First-principles data

Tl3SeO3F3 [R3], on the lattice of Tl3TeO3F3 by HSE06 => calculated min. direct gap 3.744 eV, median optical transition energy 8.176 eV
BaCa3Pd6Cu2 [R3m, no. 160] by PBEsol => N(E) within ~0.4 eV of EF 0.409 states/eV per atom
4H-SnS2 [P63mc, no. 186], +2% [11-20] uniaxial strain by PBEsol+D3 => calculated min. direct gap 1.531 eV; vs observed: unstrained SnS2 (CdI2 type (C6), P-3m1): smallest direct gap 2.88 eV (direct transition, optical absorption)
Hf2NiSi2 [C2/m, no. 12], +1.2% equibiaxial strain in (001) by r2SCAN => longest Ni–neighbour distance in the first coordination sphere 2.381 Å, εzz (z normal to the (001) plane) -1.151 %